Simulation summary

Compound  Space group  System  Functional  Remark  ²⁷Al principal hyperfine constant A$_{ii}$ (smallest in magnitude) [MHz]  Principal ²⁷Al hyperfine coupling of second-largest magnitude [MHz]  Largest-magnitude principal value of the ²⁷Al hyperfine tensor [MHz]
wurtzite AlN  P63mc  O on N's site next to Zr on Al's site, charge 0, spin 1, about Cs symmetry, nucleus: Al with 4 N at 1.87 to 1.91 Å, 2.9 Å from the atom with the most spin, mean of 2 alike  HSE06  the ground state is unsure; the isotropic part lacks core polarization  5.59  5.67  7.67